We ran GGA-PBEsol on trigonal Al3GaN4 (space group P3m1, no. 156) (under biaxial strain of -1.5% in the (0001) plane) and found that its cell volume per atom is 10.5 Å^3/atom.